{"compound": "La2MoO6", "space_group": "I41/acd, tetragonal", "system": "W on the Mo site (WMo), on 1 of 4 sublattice sites", "method": "r²SCAN", "remark": "doubtful", "substitution energy E_sub [eV]": -0.69}
{"compound": "HfTa5C6", "space_group": "P4/mmm, tetragonal", "system": "neutral vacancy on the Ta sublattice (VTa) (site 1 of 3), 48 atoms per supercell, pure elements as reference", "method": "SevenNet-0 (machine-learned potential)", "formation energy E_f [eV]": 3.15}
{"compound": "Ba4AuPSeS", "space_group": "Pm", "method": "HSE06", "length of lattice vector a [Å]": 8.077, "b [Å]": 4.661, "lattice parameter c [Å]": 15.48, "density ρ [g/cm3]": 5.155, "mean nearest-neighbour (NN) spacing [Å]": 3.228, "angle β between the conventional lattice vectors a and c [deg]": 100.9}
{"compound": "RhNi3(10-10)", "space_group": "P63/mmc, hexagonal", "system": "8.8 Å thick film", "method": "PBEsol", "surface energy per unit area [J/m²]": 2.38}
{"compound": "MoAs2", "space_group": "P21", "method": "HSE06", "density of states within about 0.4 eV of the Fermi energy [states/eV per atom]": 0.148}
{"compound": "CrRh7", "space_group": "Fm-3m, cubic", "system": "neutral interstitial O atom (O_i), 32-atom host supercell", "method": "r²SCAN", "density of states within about 0.4 eV of the Fermi energy [states/eV per atom]": 1.129, "spin polarization ratio near the Fermi energy [%]": 15.20, "total spin moment per cell [μ_B]": 6.875, "maximum spin magnetic moment on a single atom [μ_B]": 2.922}
{"compound": "Ca2Ag", "system": "film with its surfaces parallel to the (10-10) planes, ~7 Å thick, outermost Ca replaced by Sr", "method": "r²SCAN", "density of states within about 0.2 eV of the Fermi energy [states/eV per atom]": 0.840}
{"compound": "ordered PbS0.6Te0.4(010)", "space_group": "R-3m, rhombohedral", "system": "4.3 Å thick film", "method": "PBEsol", "ionisation energy [eV]": 4.67}